First-principles data

Task: estimate the RPBE result for Mo self-diffusion along the Σ11 (332)[1-10] symmetric tilt grain boundary in bcc Mo (remark: the same calculation in r2SCAN missed its lab check).
Answer: diffusion barrier of the Mo vacancy along [1-10] 1.19 eV, diffusion barrier of the Mo vacancy along [11-3] 0.82 eV, Mo SIA migration energy along [1-10] 0.68 eV and Mo SIA migration energy along [11-3] 0.48 eV